DFT results

formula, space group, theory, result
InAuCuPd, "Pmmm, #47", r2SCAN, elastic shear modulus 35.7 GPa; Young's modulus (Y) 98.9 GPa; Poisson ratio 0.38; volumetric mass density 12.5 g/cm³; bulk modulus 142 GPa; universal anisotropy index (5G_V/G_R + K_V/K_R − 6) 1.2
Sc3Fe2Zn, P4/mmm, r²SCAN + spin-orbit coupling, spin magnetisation 0.33 T